DFT results

We ran MACE-MPA-0+D3(BJ) (machine-learned potential) on monoclinic ScAs3Se4Te2 [Cm] (on the lattice of ScSb3Se4Te2) (remark: without LO-TO splitting) and found that its ω_max(Γ) is 239 cm-1. When tetragonal Nb7Au [P4/mmm] (at 4 GPa) is calculated with PBEsol (remark: without LO-TO splitting), the ω_max(Γ) is 252 cm-1. We ran HSE06 on triclinic LuMoO4Br [P-1] (remark: without LO-TO splitting) and found that its ω_max(Γ) is 990 cm-1. We ran MACE-MPA-0 (machine-learned potential) on elpasolite Cs2KCuF6 (-1.6% biaxial strain in the (111) plane) (remark: without LO-TO splitting) and found that its ω_max(Γ) is 454 cm-1. We ran r2SCAN on AuAg3 [I4/mmm] (-3% biaxial strain in the (001) plane, other dimensions held) (remark: without LO-TO splitting) and found that its ω_max(Γ) is 183 cm-1. When hexagonal ordered Hf0.5Ti0.5Ni3 [P-6m2] is calculated with HSE06 (remark: without LO-TO splitting), the ω_max(Γ) is 278 cm-1. When La2PtTe [R-3m] is calculated with PBEsol (remark: without LO-TO splitting), the ω_max(Γ) is 143 cm-1. When 15R-SiC [R3m] (+0.8% biaxial strain in the (11-20) plane) is calculated with non-SCC DFTB (tight binding) (remark: without LO-TO splitting), the ω_max(Γ) is 752 cm-1. In experiments on unstrained SiC (15R, R3m), the highest zone-centre phonon is 965 cm⁻¹ (Raman). We ran r2SCAN+rVV10 on GeSc2Te4 [R-3m] (remark: without LO-TO splitting) and found that its ω_max(Γ) is 250 cm-1. We ran MACE-MPA-0 (machine-learned potential) on Sn2Hg2ZnS5 [I-4m2] (remark: without LO-TO splitting) and found that its ω_max(Γ) is 251 cm-1. We ran r2SCAN+D3(BJ) on tetragonal Ta2Se [P4/nmm] (remark: without LO-TO splitting) and found that its ω_max(Γ) is 219 cm-1. We ran PBEsol on rhombohedral Nb2Fe3Sn2 [R3m] (remark: without LO-TO splitting) and found that its ω_max(Γ) is 288 cm-1. We ran r2SCAN on rhombohedral GeTiO3 [R-3] (remark: without LO-TO splitting) and found that its ω_max(Γ) is 698 cm-1. We ran EAM (force field) on orthorhombic W2Ag [Fmmm] (remark: without LO-TO splitting) and found that its ω_max(Γ) is 200 cm-1. When orthorhombic TiCoIrAl [Pmmm] is calculated with PET-OMat-S (machine-learned potential) (remark: without LO-TO splitting), the ω_max(Γ) is 360 cm-1. When tetragonal CsAgH2I4 [I422] is calculated with HSE06 (remark: without LO-TO splitting), the ω_max(Γ) is 653 cm-1. When rhombohedral Cd4Zn3S5Te2 [R3m] (at 4.5 GPa) is calculated with Stillinger-Weber (force field) (remark: without LO-TO splitting), the ω_max(Γ) is 475 cm-1. When rhombohedral La6IrO12 [R-3] (+2.4% uniaxial strain along [0001], other dimensions held) is calculated with HSE06 (remark: without LO-TO splitting), the ω_max(Γ) is 683 cm-1. We ran PBEsol on D019 Ni3In (+4.5% biaxial strain in the (11-20) plane) (remark: without LO-TO splitting) and found that its ω_max(Γ) is 269 cm-1. When trigonal Cu2Al3 [P-3m1] (on the lattice of Ru2Al3) is calculated with HSE06 (remark: without LO-TO splitting), the ω_max(Γ) is 349 cm-1. We ran LDA on trigonal RbAgHfF6 [P312] (remark: without LO-TO splitting) and found that its ω_max(Γ) is 599 cm-1. When trigonal ordered CdS0.625Te0.375 [P3m1] is calculated with r2SCAN (remark: without LO-TO splitting), the ω_max(Γ) is 286 cm-1. We ran PBEsol on ZrNbAl4 [F-43m] (remark: without LO-TO splitting) and found that its ω_max(Γ) is 524 cm-1. We ran PET-OMat-S (machine-learned potential) on hexagonal HfTiCSb [P63mc] (remark: without LO-TO splitting) and found that its ω_max(Γ) is 598 cm-1.